DFT results

With DFT-HSE06, we obtain for Al2TeS2 (space group I41md) a volume of 25.8 Å³/atom. Calculations on the magnesium cadmium sulfide Mg₄CdS₅ (space group R3m, #160) with DFT-r2SCAN yield a total magnetic moment per atom of 0.00 μB/atom. With DFT-r2SCAN, we obtain for B2 IrAl (space group Pm-3m) a B0 of 252 GPa. With r2SCAN+rVV10, for the best-conducting or the mean polarisation, we obtain for Ho₁₀In₃Bi₃ intermetallic (space group P6̄2m, #189) (remark: above a zero of ε1 at 0.13 eV that is too damped to count) a lowest plasmon excitation energy (polarization-averaged or polarized along the best-conducting direction) of 13.48 eV. With strained cells' levels (r2SCAN, without spin-orbit coupling), we obtain for CdSbP (space group C2, #5) a valence-band deformation potential of 1.4 eV. Calculations on the scandium zirconium nitride Sc₄ZrN₄ (space group I4/m, #87) with phonons alone in r2SCAN, at 300 K yield a conduction-electron mean free path at room temperature calculated with r2SCAN plus any correction for spin-orbit interaction of 8.7 nm and a phonon contribution to the electrical resistivity at room temperature at the r2SCAN level, with any spin-orbit coupling (SOC) correction included of 27.09 uOhm cm. Calculations on the lanthanum iridium boride LaIr₂B₂ (space group Fddd, #70) with Meep, on r2SCAN yield a contrast of the reticle's dense line/space pattern of 97.7 % and a mask's best-focus shift between two pitches of 5.6 nm. Calculations on Th₂AsN₂ (space group P3̄m1, #164) with rev-vdW-DF2 yield a ρ_calc of 9.17 g/cm3, an energy relative to competing phases of 38 meV/atom and a DOS(EF) of 0.78 per eV per atom. With ensemble Monte Carlo (on r2SCAN's valleys corrected by HSE06), we obtain for cubic spinel In₅CuS₈ an electron v_avg from x = 0 to 50 nm under an applied field of 100 kV/cm of 2.82 10⁷ cm/s and an electron drift velocity under an applied field of 100 kV/cm of 1.28 10⁷ cm/s. Calculations on the cadmium beryllium telluride Cd₂BeTe₃ (space group Cmc2₁, #36) (temperature: 300) with Boltzmann equation in r2SCAN yield an average κL (r2SCAN, 300 K) of 4.53 W/m-K, a r2SCAN BTE phonon thermal conductivity κph in the direction of poorest heat conduction at room temperature of 4.28 W/m-K, a lattice thermal conductivity anisotropy ratio κ_max/κ_min at room temperature (BTE, r2SCAN) of 1.12, a ⟨Γ/ω⟩ (phonon BTE, r2SCAN, 300 K) of 1.02 % and a coherence fraction κC/(κP + κC) at room temperature from r2SCAN BTE calculations of 1.53 %. With r2SCAN+U, we obtain for CrZrO4 (space group I41/amd) a ρ_calc of 5.82 g/cm3 and an energy relative to competing phases of 263 meV/atom. With r2SCAN+rVV10, we obtain for Mn₃Pd₇ intermetallic (space group C2/m, #12) a maximum local magnetic moment of 4.17 μ_B, a μ_0M_s of 0.00 T, an absolute spin polarisation at the Fermi level of 0.00 % and an E(lowest non-FM order) − E(FM) of -51 meV per magnetic atom.